Within SevenNet-l3i5 (machine-learned potential), the (11-20) Li2YO6I surface (#148) (5.1 Å film) is found to have a surface energy of 1.06 J/m².